Calculated properties

Formula & Space group & Functional & Electron effective mass [m_0] \\
\hline
Li2Al2SSe3 & C2 & PBEsol & 0.41 \\
BaCuAgO2 & C2/c & optB86b-vdW & 1.28 \\
Pb3Hg2Se5 & R3m & PBEsol & 0.13 \\
HgCPN & P2_1/m & rVV10 & 0.95 \\
Cs2SrZn2S4 & C2/m & PBEsol & 0.28 \\
La2Sr2S3OCl2 & Pm & HSE06 & 1.04 \\
CdTiN2 & R-3m & PBEsol & 1.19 \\
Mg2Nb2O7 & C2/m & LDA & 1.69 \\
Zn2AlBiO6 & R3 & r2SCAN+D4 & 0.25 \\
ZnAt2 & I-42d & r2SCAN & 0.22 \\
B5N2P2As & I-4m2 & TASK & 0.26 \\
Sn3SSe5 & R3 & AK13 & 0.51 \\